Simulation summary

At the r2SCAN level, tetragonal strontium silver silicide (SrAg6Si2) (P4/mmm, No. 123) (cell parameters taken from CaAg6Si2) shows a K0 of 102 GPa.